{"compound": "ordered Ga0.5Al0.5P", "space_group": "Pmn21", "system": "(001)-plane biaxial strain: +3%", "method": "GGA-PBEsol", "remark": "doubtful", "static dielectric constant": 12.0}
{"compound": "O2Sn", "space_group": "P3221", "system": "under 4 GPa", "method": "GGA-PBE", "change in volume [%]": -18.80}
{"compound": "CaGeO6Ti2", "space_group": "Fm-3m", "system": "under 3 GPa", "method": "GLLB-SC", "theoretical smallest direct gap [eV]": 4.172}
{"compound": "Mo3Se3Te5W", "space_group": "P3m1", "method": "GGA-PBE", "theoretical band gap [eV]": 0.42}